Calculated properties

* CdZn3S4 (cadmium zinc sulfide) [Cm], (010)-oriented surface, 9.6 Å thin film: HSE mean nearest-neighbor separation 2.329 Å, slab thickness between the outermost nuclei 8.332 Å, shortest interatomic contact 2.252 Å
* Rh21Ni2Pt [Immm]: PET-OMat-S (machine-learned potential) bulk modulus 239 GPa